Ga3AlP2Sb2 (R3m) by HSE06 => calculated Eg 0.31 eV